Computed values

Compound & System & Theory & Remark & Height of the middle anion above the metals' mean at s = 2.3 Å [Å] & Height of the middle anion above the metals' mean at s = 2.62 Å [Å] & Height of the middle anion above the metals' mean at s = 2.94 Å [Å] & Height of the middle anion above the metals' mean at s = 3.26 Å [Å] & Height of the middle anion above the metals' mean at s = 3.58 Å [Å] & Height of the middle anion above the metals' mean at s = 3.92 Å [Å] \\
\hline
α-In₂Se₃-structured Ga₂S₃ single layer & at -1% biaxial strain, uniform polarization reversal at fixed lattice, starting with the fourfold metal below and sixfold above, s is the path length over all atoms & r²SCAN+rVV10 & not checked against measurements & -0.08 & -0.16 & -0.23 & -0.28 & -0.31 & -0.32 \\